compound & functional & average electron effective mass [m0] \\
\hline
vacancy-ordered double perovskite cesium titanium(IV) chloride & r²SCAN+rVV10 & 4.30 \\